Compound & Space group & Functional & Formation energy per atom [eV atom⁻¹] \\
\hline
BaS2 (barium sulfide) & Immm, orthorhombic & r2SCAN+D3(BJ) & -1.72 \\
Nb2GaC MAX phase & P63/mmc, hexagonal & DFT-HSE06 & -0.69 \\